crystal, space group, system, theory, bond length H-S (at the defect) [Å]
low quartz (SiO₂), -, "sulfur–hydrogen complex (S_O–Hᵢ), charge +1, C1 symmetry", RPBE at r²SCAN's lattice, 1.372
2H-MoS₂, "P6₃/mmc, no. 194", "interstitial hydrogen (Hᵢ), 2H polytype, at the measured lattice, charge 0, Cs symmetry", DFT (PBEsol), 1.445